Simulation summary

B1 MgO, lead-for-magnesium substitution, charge state +2 / DFT (r2SCAN) / nearest-neighbor Pb–O distance (6 O atoms): 2.14 Å / radial force constant k_r between Pb and each of its 6 nearest O neighbours: 8.9 eV/Å²